Simulation summary

According to r2SCAN+rVV10, K3 Lu1 P2 (Ibam, orthorhombic) has an electron density of states mass of 0.41 m_e, an effective density of conduction states at 300 K of 6.7e+18 per cm³, a distance to the next conduction band of 0.71 eV, a hole mass of 1.2 m_e, a hole density of states mass of 2.0 m_e and an effective density of valence states at 300 K of 6.8e+19 per cm³.

According to r2SCAN+rVV10, Ca3In2Cl8 (C2/m) has an electron density of states mass of 3.8 m_e, an effective density of conduction states at 300 K of 1.9e+20 per cm³, a distance to the next conduction band of 0.02 eV, a hole mass of 2.8 m_e, a hole density of states mass of 7.6 m_e and an effective density of valence states at 300 K of 5.2e+20 per cm³.

At the r2SCAN+rVV10 level, C$_{5}$H$_{6}$N$_{6}$S$_{4}$ (P-1, triclinic) shows an electron density of states mass of 4.8 m_e, an effective density of conduction states at 300 K of 2.6e+20 per cm³, a distance to the next conduction band of 0.08 eV, a hole mass of 7.0 m_e, a hole density of states mass of 5.9 m_e and an effective density of valence states at 300 K of 3.6e+20 per cm³.

At the r2SCAN+rVV10 level, TlAg2CdCl8 (P2/m) shows an electron density of states mass of 10 m_e, an effective density of conduction states at 300 K of 8.1e+20 per cm³, a distance to the next conduction band of its spin of 0.91 eV, a hole mass of 6.4 m_e, a hole density of states mass of 9.7 m_e and an effective density of valence states at 300 K of 7.6e+20 per cm³.

At the r2SCAN level, Ag1 O2 Yb1 (R-3m, rhombohedral) shows an electron density of states mass of 19 m_e, an effective density of conduction states at 300 K of 2.1e+21 per cm³, a distance to the next conduction band of its spin of 1.58 eV, a hole mass of 2.6 m_e, a hole density of states mass of 3.6 m_e and an effective density of valence states at 300 K of 1.7e+20 per cm³.

According to r2SCAN, Sr2NdBiO6 (P21/c) has an electron density of states mass of 0.56 m_e, an effective density of conduction states at 300 K of 1e+19 per cm³, a distance to the next conduction band of 0.31 eV, a hole mass of 3.9 m_e, a hole density of states mass of 8.2 m_e and an effective density of valence states at 300 K of 5.9e+20 per cm³.

At the r2SCAN level, NZP-type SrZr$_{4}$(PO$_{4}$)$_{6}$ shows an electron density of states mass of 14 m_e, an effective density of conduction states at 300 K of 1.3e+21 per cm³, a distance to the next conduction band of 0.03 eV, a hole mass of 21 m_e, a hole density of states mass of 20 m_e and an effective density of valence states at 300 K of 2.2e+21 per cm³.

At the r2SCAN level, As1 Be1 H1 (Pmc2$_{1}$, orthorhombic) shows an electron density of states mass of 0.17 m_e, an effective density of conduction states at 300 K of 1.8e+18 per cm³, a distance to the next conduction band of 2.66 eV, a hole mass of 0.53 m_e, a hole density of states mass of 0.68 m_e and an effective density of valence states at 300 K of 1.4e+19 per cm³.

At the r2SCAN+U level, Ra3CoTa2O9 (P-3m1) shows an electron density of states mass of 1.5 m_e, an effective density of conduction states at 300 K of 4.5e+19 per cm³, a distance to the next conduction band of its spin of 0.73 eV, a hole mass of 5.4 m_e, a hole density of states mass of 4.7 m_e and an effective density of valence states at 300 K of 2.6e+20 per cm³.

At the r2SCAN level, JDF-L1 (Na$_{2}$TiSi$_{4}$O$_{11}$·2H$_{2}$O) shows an electron density of states mass of 31 m_e, an effective density of conduction states at 300 K of 4.4e+21 per cm³, a distance to the next conduction band of 0.00 eV, a hole mass of 9.8 m_e, a hole density of states mass of 15 m_e and an effective density of valence states at 300 K of 1.4e+21 per cm³.

According to r2SCAN+U, Fe1 Ni1 O5 P1 (Pnma, orthorhombic) has an electron density of states mass of 25 m_e, an effective density of conduction states at 300 K of 3.1e+21 per cm³, a distance to the next conduction band of its spin of 0.00 eV, a hole mass of 2.3 m_e, a hole density of states mass of 5.1 m_e and an effective density of valence states at 300 K of 2.9e+20 per cm³.

At the r2SCAN+U level, LiMn3(HSeO3)6(SeO3)2 (R-3) shows an electron density of states mass of 1.8 m_e, an effective density of conduction states at 300 K of 5.8e+19 per cm³, a distance to the next conduction band of its spin of 0.47 eV, a distance to the conduction bottom of the other spin of 1.74 eV, a hole mass of 11 m_e and a hole density of states mass of 10 m_e.